Computed values

We ran DFT (r2SCAN) on an O atom (bonded to 1 In, 1 Ga and 2 Zn; 3.11 Å from the defect) at interstitial H (charge -1; as a hydroxyl; nearest metals Zn at 2.3 Å, Zn at 2.4 Å, Ga at 3.0 Å, In at 3.0 Å and Zn at 3.0 Å) in InGaZnO4 in a low-density amorphous state at 5.53 g/cm³ (remark: such values missed their lab check; a learned potential made the glass; metals trap two of the electrons, and in HSE06 such forms are almost never as stable as charge +1; includes a lasting rearrangement of the glass) and found that its ¹⁷O C_Q is 2.31 MHz and its ηQ is 0.53.